| compound | space group | case | method | remark | result |
|---|---|---|---|---|---|
| 4H-SiC | P63mc | Nb on C's site, 4H polytype, quasi-cubic (k) C site, charge +2, 1 unpaired electron, Nb relaxed off the site, no free-carrier scattering, 1e20 defects/cm³, averaged over directions | HSE06 (partly with r2SCAN force constants) + T-matrix and Boltzmann transport | the same calculation in r2SCAN missed its lab check on dopants that give free carriers; the defect's scattering is probably a little low; leaves out scattering by the defect's spin or reorientation; from a small supercell, whose images affect the defect strongly | suppression of the phonon thermal conductivity at 300 K 70 %; extra thermal resistivity at T = 300 K 5.0 m K/kW |
| monoclinic gallia | - | As_Ga center, octahedral Ga site, neutral, 1e20 defects/cm³, averaged over directions | HSE06 (partly with r2SCAN force constants) + T-matrix and Boltzmann transport | the same calculation in r2SCAN missed its lab check; probably a little high, from the phonon mesh | suppression of the phonon thermal conductivity at 300 K 11 %; extra thermal resistivity at T = 300 K 7.3 m K/kW |
| magnesia (MgO) | - | In_Mg center, charge +1, no free-carrier scattering, 1e20 defects/cm³ | PBEsol (partly with r2SCAN force constants) + T-matrix and Boltzmann transport | the same calculation in r2SCAN missed its lab check on dopants that give free carriers; the defect's scattering is probably a little low | suppression of the phonon thermal conductivity at 300 K 25 %; extra thermal resistivity at T = 300 K 6.2 m K/kW |
| cubic diamond (carbon) | - | Gd_C center, charge -1, no free-carrier scattering, 1e20 defects/cm³ | HSE06 (partly with r2SCAN force constants) + T-matrix and Boltzmann transport | the same calculation in r2SCAN missed its lab check on dopants that give free carriers; from a small supercell, whose images affect the defect strongly | suppression of the phonon thermal conductivity at 300 K 85 %; extra thermal resistivity at T = 300 K 2.3 m K/kW |
| gallium(III) arsenide (GaAs) | - | B_As center, charge -2, no free-carrier scattering, 1e20 defects/cm³ | HSE06 (partly with r2SCAN force constants) + T-matrix and Boltzmann transport | the same calculation in r2SCAN missed its lab check on dopants that give free carriers; the defect's scattering is probably a little low | suppression of the phonon thermal conductivity at 300 K 26 %; extra thermal resistivity at T = 300 K 7.6 m K/kW |
| indium gallium zinc oxide (ZnInGaO4) | R3m, rhombohedral | Fe_Ga center, ordered model, charge +1, 4 unpaired electrons, no free-carrier scattering, 1e20 defects/cm³, averaged over directions | HSE06 (partly with r2SCAN force constants) + T-matrix and Boltzmann transport | the same calculation in r2SCAN missed its lab check on dopants that give free carriers; the defect's scattering is probably a little low; leaves out scattering by the defect's spin or reorientation; the change in the bonds probably reaches beyond the atoms calculated; the real, disordered material conducts heat much less well; probably a little high, from the phonon mesh | suppression of the phonon thermal conductivity at 300 K 4.0 %; extra thermal resistivity at T = 300 K 1.6 m K/kW |
| aluminum nitride (AlN) | - | Ta_i center, charge +5, no free-carrier scattering, 1e20 defects/cm³, averaged over directions | PBEsol (partly with r2SCAN force constants) + T-matrix and Boltzmann transport | the same calculation in r2SCAN missed its lab check on dopants that give free carriers; the defect's scattering is probably a little low | suppression of the phonon thermal conductivity at 300 K 79 %; extra thermal resistivity at T = 300 K 12 m K/kW |
| zinc-blende InP | F-43m | Sb on In's site, neutral, 1e20 defects/cm³ | PBEsol (partly with r2SCAN force constants) + T-matrix and Boltzmann transport | the same calculation in r2SCAN missed its lab check; from a small supercell, whose images affect the defect strongly; the force constants are rough | suppression of the phonon thermal conductivity at 300 K 70 %; extra thermal resistivity at T = 300 K 46 m K/kW |
| gallium(III) nitride (GaN) | - | Al_Ga center, neutral, 1e20 defects/cm³, averaged over directions | HSE06 (partly with r2SCAN force constants) + T-matrix and Boltzmann transport | the same calculation in r2SCAN missed its lab check | suppression of the phonon thermal conductivity at 300 K 26 %; extra thermal resistivity at T = 300 K 1.4 m K/kW |
| monoclinic zirconium oxide | - | vacant Zr lattice site, charge -4, no free-carrier scattering, 1e20 defects/cm³, averaged over directions | PBEsol (partly with r2SCAN force constants) + T-matrix and Boltzmann transport | the same calculation in r2SCAN missed its lab check on dopants that give free carriers; the defect's scattering is probably a little low; the change in the bonds probably reaches beyond the atoms calculated; the host's anharmonic force constants fit less well than usual; a lower structure may have been missed; this charge state may not be the stable one | suppression of the phonon thermal conductivity at 300 K 35 %; extra thermal resistivity at T = 300 K 49 m K/kW |
| zinc(II) oxide (ZnO) | - | C_O center, neutral, 2 unpaired electrons, 1e20 defects/cm³, averaged over directions | HSE06 (partly with r2SCAN force constants) + T-matrix and Boltzmann transport | the same calculation in r2SCAN missed its lab check; leaves out scattering by the defect's spin or reorientation; the change in the bonds probably reaches beyond the atoms calculated; from a small supercell, whose images affect the defect strongly | suppression of the phonon thermal conductivity at 300 K 39 %; extra thermal resistivity at T = 300 K 12 m K/kW |
| β-silicon nitride | P6_3/m, hexagonal | P_N center, 6h N site, charge +1, 1 unpaired electron, no free-carrier scattering, 1e20 defects/cm³, averaged over directions | PBEsol (partly with r2SCAN force constants) + T-matrix and Boltzmann transport | the same calculation in r2SCAN missed its lab check on dopants that give free carriers; the defect's scattering is probably a little low; leaves out scattering by the defect's spin or reorientation; this method makes the pure crystal's conductivity far too high; a defect's relative effect may be much too large; rough, as an atom is too loosely held to be harmonic | suppression of the phonon thermal conductivity at 300 K 61 % |
| alpha-aluminium oxide | R-3c, rhombohedral | Mg_i center, charge +2, no free-carrier scattering, 1e20 defects/cm³, averaged over directions | HSE06 (partly with r2SCAN force constants) + T-matrix and Boltzmann transport | the same calculation in r2SCAN missed its lab check on dopants that give free carriers; the defect's scattering is probably a little low | suppression of the phonon thermal conductivity at 300 K 18 %; extra thermal resistivity at T = 300 K 5.8 m K/kW |
| silicon (Si) | - | Sb_Si center, charge +1, no free-carrier scattering, 1e20 defects/cm³ | r2SCAN + T-matrix and Boltzmann transport | this method missed its lab check on dopants that give free carriers | suppression of the phonon thermal conductivity at 300 K 55 %; extra thermal resistivity at T = 300 K 7.3 m K/kW |
| zinc-blende aluminium phosphide | - | Cu_Al center, charge -2, no free-carrier scattering, 1e20 defects/cm³ | HSE06 (partly with r2SCAN force constants) + T-matrix and Boltzmann transport | the same calculation in r2SCAN missed its lab check on dopants that give free carriers; the defect's scattering is probably a little low | suppression of the phonon thermal conductivity at 300 K 53 %; extra thermal resistivity at T = 300 K 11 m K/kW |
| zinc-blende boron phosphide | F-43m, cubic | Sn_P center, charge -1, no free-carrier scattering, 1e20 defects/cm³ | PBEsol (partly with r2SCAN force constants) + T-matrix and Boltzmann transport | the same calculation in r2SCAN missed its lab check on dopants that give free carriers | suppression of the phonon thermal conductivity at 300 K 70 %; extra thermal resistivity at T = 300 K 4.6 m K/kW |